| crystal | symmetry | theory | enthalpy of mixing ΔH_mix from the R3m end members WS2 and WTe2 [meV per atom] |
|---|---|---|---|
| W3Te2S4 | P1 | RPA@r2SCAN | 23.49 |